First-principles data

Crystal & Symmetry & Functional & Remark & Enthalpy of formation [eV atom⁻¹] \\
\hline
tetragonal WTi₂Al & P4₂/mmc & PET-OMAD-S (machine-learned potential) & - & -0.17 \\
cubic Mg₄ZnCd₃In₄ & P-43m & optB88-vdW & doubtful: it includes the strain energy of another functional's geometry & -0.04 \\
Ti2AlN & R3m & HSE & doubtful: it includes the strain energy of another functional's geometry & -1.24 \\
orthorhombic CsRb₃Pt₂H₄ & Amm2 & r²SCAN & - & -0.37 \\
tetragonal BaCa₂LaCu & P4/mmm & GGA-PBEsol & - & 0.05 \\
In4NAs3 & Cm & HSE & - & -0.12 \\
rhombohedral Rb₂HfCl₆ & R-3 & AM05 & doubtful: it includes the strain energy of another functional's geometry & -1.94 \\
tetragonal TiTaO₄ & I4₁md & BEEF-vdW & - & -2.90 \\
tetragonal Ba₂P & I4₁/amd & HSE & - & -0.92 \\
Nb4VZn & Amm2 & PET-OMAD-S (machine-learned potential) & - & 0.03 \\
trigonal VTiS₃Se & P3m1 & SCAN+rVV10 & - & -1.25 \\
W2Au3Zn & P4/mmm & optB86b-vdW & - & 0.24 \\
orthorhombic Mo₃Al & Immm & HSE & - & -0.09 \\
KLi2Sb & R3m & r²SCAN & - & -0.68 \\
tetragonal BaMgAgGe₂ & I-4m2 & BEEF-vdW & - & -0.42 \\
trigonal RbPtO₆Cl & P312 & GGA-PBEsol & - & -0.33 \\
KAuCl2 & R-3m & HSE & - & -1.21 \\
trigonal AuSnSb & P3m1 & SevenNet-l3i5 (machine-learned potential) & - & -0.09 \\
CaTiIr & P4/nmm & rev-vdW-DF2 & doubtful: it includes the strain energy of another functional's geometry & -0.55 \\
Sc3Rb2CuO6 & C2/m & GGA-PBEsol & doubtful: it relaxed to a cell whose proportions differ from the given one's by over 8% & -2.53 \\
orthorhombic Sr₂AgAuCu₂Si₄ & C222 & MS1 & - & -0.30 \\
rhombohedral CoNiGe₄ & R-3m & AM05 & doubtful: it includes the strain energy of another functional's geometry & -0.24 \\
monoclinic SnGe₂Te₃ & Cm & rev-vdW-DF2 & - & -0.23 \\
monoclinic Fe₃Ni₅ & P2/m & r²SCAN & - & -0.07 \\
cubic Sn₃As₄ & P-43m & r²SCAN & - & -0.07 \\
hexagonal YCuIn & P-62m & r²SCAN+D3(BJ) & - & -0.52 \\
tetragonal MgNi₂Ga & P4/mmm & SCAN & - & -0.34 \\
monoclinic Sn₆Se₂TeS₃ & C2 & DFT-LDA & doubtful: it includes the strain energy of another functional's geometry & -0.40 \\
trigonal Hf₃C₂P & P-3m1 & r²SCAN-L & - & -1.18 \\
tetragonal Li₄NI & P4/nmm & DFT-LDA & - & -0.68 \\
Sr2ScAuO6 & Fm-3m & HSE & - & -2.08 \\
Zn5InTe & P4/mmm & MACE-MPA-0 (machine-learned potential) & - & 0.08 \\